First-principles data

Compound & Symmetry & System & Theory & Remark & Result \\
\hline
β-Si3N4(0001) with 6.0 NH2 and 6.0 NH per nm² & - & etch step (*N)2(*NH)Ti(NH2) + HF(g) → (*N)2(*NH)TiF + NH3(g) (HF replacing NH2; Ti in place of the reacting Si atom), 1.50 nm² cell & HSE06-D3(BJ)//r²SCAN+rVV10 & the saddle covers only a later part of the step & calculated band gap of the thin slab at the transition state, including surface states 3.79 eV \\
reaction IrCp(CO)2* → IrCp(CO)* + CO* on Ir(111) precovered with 5.6 NH per nm² & - & 1.61 nm² cell & RPBE//rev-vdW-DF2 & the layer rearranges into a lower form than its reference; the layer has a lower arrangement that the search missed; counts from the reactant's rearranged layer; the top may be too high, as its layer is in a higher form than the reactant's; the search may have missed a lower arrangement of the layer & transition-state energy relative to the adsorbed reactant 0.58 eV \\
InAlP2 (P-4m2) with Zn on 6.25% of the In sites (6.8×10²⁰ cm⁻³) & - & ordered alloy, periodic array of neutral dopants, at the undoped r2SCAN lattice, no spin-orbit coupling & LAK on r²SCAN geometries & not checked against measurements & dopant scattering strength for holes 0.19 eV from the band edge at scattering vector 0.55 Å⁻¹, as rms matrix element times cell volume 45 eV Å³ \\
amorphous Ga-Zn oxide (Ga:Zn = 2:1) & - & O atom (bonded to 2 Ga and 1 Zn; 3.94 Å from the defect) at interstitial H (charge -1; as H on metal; nearest metals Ga at 1.6 Å, Ga at 3.3 Å, Ga at 3.4 Å, Ga at 3.5 Å and Ga at 3.5 Å) & HSE06 on r²SCAN geometries & such values missed their lab check; a learned potential made the glass; usually not the lowest form at this charge & NQCC C_Q for ¹⁷O 5.93 MHz \\
wurtzite GaN & P63mc & Cd on Ga's site next to interstitial Ga, charge +1, spin 1/2, about Cs symmetry, nucleus: N with 4 Ga at 1.94 to 1.95 Å, 4.88 Å from the atom with the most spin & DD-PBE0 on HSE06 geometries & this charge is never the stable one & ¹⁴N isotropic hyperfine coupling constant 3.97 MHz; ¹⁴N dipolar HFCC A_dip (A∥ = A_iso + 2A_dip) 0.35 MHz; N↑ − N↓ in the atom's Voronoi cell 0.008 electrons \\
alpha-quartz SiO2 & P3221 & complex of C on the Si site and F on the O site, net spin 0 μB at charge +1 and 1 μB at charge 0, in a metastable form at charge 0 & HISS & other motions may carry the capture; such barriers missed their lab check, and real ones can be far lower & non-radiative electron-capture barrier by Marcus theory, starting from charge state +1 0.06 eV \\
5L MoSe2 stack with AbA BcB CaC BcB AbA stacking & - & sites lettered from the bottom, anions in capitals & HSE06 on r²SCAN+rVV10 geometries & not checked against measurements & conduction band edge E_c at 0.56 of the Γ–K distance from the zone center, relative to the vacuum level on the upper side -3.854 eV; CBM weight on layer 1 from the bottom 13 %; CBM weight on layer 2 from the bottom 25 %; CBM weight on layer 3 from the bottom 25 %; CBM weight on layer 4 from the bottom 25 %; CBM weight on layer 5 from the bottom 13 % \\
β-Ga2O3 (010) surface without adsorbates & - & C atom (bonded to 3 H and N; 2.3 Å above the adsorbate-free surface's top heavy atom) of intact adsorbed HfCp(NMe2)3, coverage 0.73 per nm² & r²SCAN ΔSCF on r²SCAN+rVV10 geometries & not checked against measurements; the surface is metastable, as it has a lower form; partly dissociated, with a bond stretched by over 18%; a bond of the surface opens & C 1s binding energy shift vs. C bound to 3 H and N in HfCp(NMe2)3 vapor -0.25 eV; initial-state contribution to the C 1s core-level shift relative to C bonded to 3 H and N in gas-phase HfCp(NMe2)3 0.83 eV; final-state contribution to the C 1s core-level shift relative to C bonded to 3 H and N in gas-phase HfCp(NMe2)3 -1.08 eV \\
Si(110), with one F on each top Si atom & - & etch step (*Si)(*SiF)2SiF + H2O(g) → (*Si)(*SiF)2Si(OH) + HF(g) (H2O replacing F), 1.25 nm² cell & transition-state theory on HSE06-D3(BJ)//r²SCAN+rVV10 with a CCSD(T) cluster correction & r2SCAN+rVV10 missed its lab check on barriers & log10 of the reaction rate per free site in s⁻¹ from the gas phase at 1 Torr and 25 °C -16.0; log10 of the reaction rate per free site in s⁻¹ from the gas phase at 1 Torr and 250 °C -8.5; log10 of the reaction rate per free site in s⁻¹ from the gas phase at 1 Torr and 600 °C -4.3; log₁₀ of the surface reaction rate constant k (s⁻¹) from the adsorbed state at 25 °C -10.6; log₁₀ of the surface reaction rate constant k (s⁻¹) from the adsorbed state at 250 °C -1.3; log₁₀ of the surface reaction rate constant k (s⁻¹) from the adsorbed state at 600 °C 3.5 \\
hydrogen loss from adsorbed Ti(CH3)Cl3 (Ti(CH3)Cl3* → Ti(CH2)Cl3* + H*) on the Si-terminated C54-TiSi2(111) slab carrying 3.7 preadsorbed N(CH3)2/nm² & - & 1.36 nm² cell & RPBE//rev-vdW-DF2 & the barrier may be far too high, as the path may not begin at the reactant's lowest pose; it binds differently on the clean surface & ΔE_TS relative to the clean surface (gas-phase reference for both) 1.48 eV \\
H_i defect in amorphous In-Sn-Zn oxide, cation ratio In:Sn:Zn = 1:1:1 & - & - & HSE06 (relaxed in HSE06) & a learned potential made the glass; not checked against measurements; the RPA puts such levels lower in energy; some of its traps are shallow in r2SCAN, and may ionise in a larger cell & standard deviation across samples of the thermodynamic (+1/-1) transition level, each charge state at its most stable site 0.21 eV \\
amorphous InGaZnO4 & - & O atom (bonded to 1 In, 1 Ga and 1 Zn; 3.02 Å from the defect) at an O vacancy holding one H (charge -1; as H on metal; the missing O was bonded to 1 In, 1 Ga and 1 Zn; nearest metals Zn at 1.7 Å, In at 1.9 Å, Ga at 2.3 Å, Ga at 2.6 Å and Ga at 3.1 Å) & LAK on r²SCAN geometries & such values missed their lab check; a learned potential made the glass; it may ionize in a larger cell; metals trap two of the electrons, and in HSE06 such forms are almost never as stable as charge +1 & NQCC C_Q for ¹⁷O 4.75 MHz \\
interstitial H near the interfaces of the Si(110)/SiO2/HfO2 stack & - & 1.8 Å into the amorphous SiO2 from interface 1, the upper (110) face of Si against SiO2, bonded to 1 O at charge +1, bonded to 1 Hf + 1 Si at charge -1, Fermi level at the VBM of Si, against H2 molecules & DFT-HSE06 & one site in one model; its depth differs with its charge; not checked against measurements & defect formation energy in charge state -1 1.59 eV \\
Sb at the Σ13 (431) symmetric tilt grain boundary about [-111] in bcc Mo & - & substituting for Mo 2.3 Å from the boundary plane, one solute atom per 1.01 nm² & DFT-r2SCAN & this method missed its lab check & segregation energy ΔE_seg from a bulk Mo substitutional site (negative if bound) -0.38 eV \\
amorphous In-Ga-Zn-O (In:Ga:Zn = 1:1:2) & - & O atom (bonded to 2 In and 2 Zn; 2.66 Å from the defect) at an O vacancy with one H 2.1 Å away (charge -1; as H on metal; the missing O was bonded to 1 Ga and 3 Zn; the metals nearest to the vacant site are Ga at 1.5 Å, Zn at 1.7 Å, Zn at 1.8 Å, Zn at 2.0 Å and Zn at 3.3 Å) & DFT-r2SCAN & such values missed their lab check; a learned potential made the glass; it may ionize in a larger cell; metals trap two of the electrons, and in HSE06 such forms are almost never as stable as charge +1 & NQCC C_Q for ¹⁷O 1.65 MHz; electric field gradient asymmetry parameter 0.45 \\
amorphous In-Ga-Zn oxide (In:Ga:Zn = 2:1:3) & - & Zn atom (bonded to 4 O; to 5 O without the defect; 2.50 Å from the defect) at an O vacancy holding one H (charge -1; as H on metal; the missing O was bonded to 1 Ga and 3 Zn; nearest metals Ga at 1.8 Å, Zn at 1.9 Å, Zn at 2.5 Å, Zn at 2.9 Å and Zn at 3.3 Å) & DFT-r2SCAN & not checked against measurements; a learned potential made the glass; it may ionize in a larger cell; metals trap two of the electrons, and in HSE06 such forms are almost never as stable as charge +1; without the cell's charged background, about 0.2 eV higher per unit of positive charge; with the core hole its sign may differ & Zn 1s XPS binding energy shift (initial-state approximation) referenced to the mean of all Zn sites in the defect-free film 0.15 eV; Zn 1s BE shift (initial state only, same atom, defective minus pristine) 0.39 eV \\